Computed values

gas-phase dissociation SiCl3(hfac)⁻ → SiCl3⁻ + hfac, hfac: hexafluoroacetylacetonato
functional: ωB97M-V//ωB97X-D3(BJ)
remark: not checked against measurements
E_diss at 0 K: 4.09 eV

baddeleyite-type hafnium dioxide, complex formed by H in an interstitial position and a native O interstitial, net spin 1 μB at charge 0 and 0 μB at charge -1
functional: HSE06
remark: one charge is never the lowest (negative U); the host also self-traps holes; from an extrapolated curve; such barriers missed their lab check, and real ones can be far lower
classical barrier for hole capture at charge state -1 (configuration-coordinate diagram): 0.01 eV

gaseous MoO2(NH2)(iPr-amd), name: amido(N,N'-diisopropylacetamidinato)dioxomolybdenum
functional: B2GP-PLYP-D3(BJ)//ωB97X-D3(BJ)
remark: not checked against measurements
IE_v: 7.91 eV
ionization energy (adiabatic): 7.66 eV
vertical first electron affinity: -0.40 eV
adiabatic electron affinity: 0.72 eV
vertical detachment energy of the anion: 1.52 eV

ZB gallium(III) arsenide, complex formed by an As vacancy and H in an interstitial position, net spin 0 μB at charge 0 and 1 μB at charge -1, in a metastable form at charge 0 and -1
functional: HISS
remark: one charge is never the lowest (negative U); this method missed its lab check
charge-state transition level (0/−) referenced to the VBM: 1.43 eV
charge-state transition level (0/−) under the CBM: 0.29 eV

reaction MoCp(CO)(NO)* → MoCp(CO)* + NO* on Mo(111)
functional: harmonic transition-state theory on rev-vdW-DF2
remark: this method missed its lab check on barriers; an adsorbate's ring lies on the surface, and has nearly left its metal; the saddle has no imaginary mode on a rigid slab
log10 kb (s⁻¹ per site, unit coverages) at 300 °C: 10.2

R3m-structured InGaZnO4 with 4.9×10²⁰ Ge atoms per cubic centimeter in place of 4% of its Zn atoms, crystal with Ga and Zn in separate layers, periodic array of neutral dopants, at the undoped r2SCAN lattice, no spin-orbit coupling
functional: LAK on r²SCAN geometries
remark: the same calculation in HSE06 missed its lab check
calculated energy gap change due to doping, between the band edges of host character: -0.045 eV

zinc-blende aluminium arsenide (F-43m, no. 216), Se-for-As substitution, charge +1, atom: As with 4 Al at 2.44 to 2.47 Å, 4.0 Å from the defect
functional: r²SCAN ΔSCF
remark: such values missed their lab check; one k-point can split like atoms by about 0.3 eV
As 3d XPS chemical shift relative to the defect-free host: 0.37 eV
initial-state term of ΔEB(As 3d) (defective minus perfect crystal): 0.36 eV
final-state contribution to the As 3d core-level shift relative to the perfect crystal: 0.01 eV

isolated aluminum adatom on the (111) surface of rhodium subjected to 1.5% tensile biaxial strain
functional: GGA-PBEsol
minimum adatom–Rh distance at the TS of the lowest-barrier hop: 2.33 Å
zTS − z_top(clean) for the lowest-barrier hop: 1.82 Å
Bader charge at the saddle point for the most favorable hop: 1.15 e
magnitude of the adatom's Hirshfeld spin moment at the transition state of the lowest-barrier hop: 0.00 μB

adsorbed MoO(OH)Br2 + adsorbed H → adsorbed MoOBr2 + adsorbed H2O on Si-terminated Mo5Si3(110)
functional: harmonic transition-state theory on optB88-vdW//rev-vdW-DF2
remark: the same calculation in rev-vdW-DF2 missed its lab check on barriers; only an estimate, as no saddle converged
log10(kf/s⁻¹) at 200 °C, per site at unit coverages: -5.4
log10(kf/s⁻¹) at 300 °C, per site at unit coverages: -2.0
log10(kf/s⁻¹) at 400 °C, per site at unit coverages: 0.4
log10 kb (s⁻¹ per site, unit coverages) at 300 °C: 6.2

Si-Si bond cleavage in SiHF2-SiH3 (a cluster model of silicon) by NH2O⁻ in aqueous solution, 3 further explicit waters, etchant at 1 mol/L, associative path
functional: r²SCAN-D4/SMD//B3LYP-D4
remark: this method missed its lab check
Gibbs free energy barrier at 25 °C (largest rise from the reactants or any preceding minimum): 47.4 kJ/mol
log₁₀(k_TST/s⁻¹) per bond (25 °C, [etchant] = 1 M): 4.5

Y,V-codoped polar orthorhombic HfO2 (Pca2₁) with 3.12% Y and 3.12% V on the cation sites, stress-free, one quasi-random Hf30YVO64 cell, uniform polarization reversal with the polar and spacer layers swapping roles
functional: HSE06 on r²SCAN+rVV10 geometries
remark: not checked against measurements; may be too low, as this method's own top may lie elsewhere; another path to the same state is lower
energy barrier for polarization reversal: 30.6 meV per formula unit

the transition state for diffusion of O into the Co/Si-terminated CoSi2(110) surface, the most weakly bound atom of an adsorbed layer of 4.9 O atoms/nm² (4 per cell), with the others left on the surface, between its most stable site up to 2.15 Å deep and that 2.15 to 4.3 Å deep
functional: rev-vdW-DF2
ν⊥(O) (lower of two modes perpendicular to the path, fixed host): 378 1/cm
vibrational wavenumber of O in the frozen host (upper of two modes normal to the path): 659 1/cm

dissociation of Al(CH3)3* into Al(CH3)2* and CH3* on the Al-terminated Al3Ta(110) slab precovered by N(CH3)2 at 3.6 per nm², 1.4 nm² cell
functional: optB88-vdW//rev-vdW-DF2
remark: the same calculation in rev-vdW-DF2 missed its lab check on clean surfaces' barriers; the saddle has no imaginary mode on a rigid slab; the layer rearranges into a higher form than its reference, and a lower one may exist; the barrier may be too low, as DFT didn't follow the whole path; the saddle is mainly another motion than the bond's breaking
apparent activation energy relative to the gas-phase reactant: 0.19 eV

amorphous SiO2 with 4.1 OH per nm², band of the Si-O stretch of OH bonded to Si (mixed with the bend of OH bonded to Si; motion of the slab's own bonds; the highest in wavenumber of 3 such; one mode per cell) at the reacting site after the step O-H* + SiMe3Cl → O-SiMe3* + HCl, 1.5 nm² cell
functional: r²SCAN+rVV10
remark: one small patch, and a learned potential made the glass; the product may have lower forms
avg. bond length (stretching bonds): 1.595 Å
longitudinal interatomic force constant (Cartesian IFC) of the bond: 32.0 eV/Å²
contrib. of named motion to band: 33 %

clean InN(11-20), reaction AlCH3(g) → AlCH3* (adsorption of a growth species), 1.40 nm² cell
functional: RPBE//r²SCAN+rVV10
remark: not checked against measurements
ΔE_ads (negative when energetically favorable): -2.52 eV

O_i near the a-SiO2/a-InGaZnO4 interface, 1.2 Å into the amorphous InGaZnO4 from interface 1, bonded to 1 In + 1 O at charge +2, bonded to 2 Ga + 1 In at charge -2
functional: HSE06
remark: one site in one model; a metastable level; the glass itself may hold the carrier; the defect moves or rebonds away from this site; this method missed its lab check
E(0/-1) − EV, with EV of amorphous InGaZnO4: 2.38 eV
E_CBM(a-InGaZnO4) − ε(0/-1): 0.24 eV
E(0/-1) − EV, with EV of amorphous SiO2: 2.75 eV
E_CBM(a-SiO2) − ε(0/-1): 4.72 eV